hybrid DFT (HSE06) predicts that Sr2Hg2SeS3 (Pm) has a computed smallest direct band-gap energy Eg,dir of 3.47 eV, a mass per unit volume of 4.40 g/cm³ and an E_compound − E_competing phases of 59 meV/atom.
hybrid DFT (HSE06) gives cubic Na3PSe4 (#217) a computed smallest direct band-gap energy Eg,dir of 2.09 eV.
hybrid DFT (HSE06) gives H3KNa2 (#12) a computed smallest direct band-gap energy Eg,dir of 4.47 eV.
hybrid DFT (HSE06) gives AsK3Sb2Sn3 (#36) a computed smallest direct band-gap energy Eg,dir of 0.92 eV.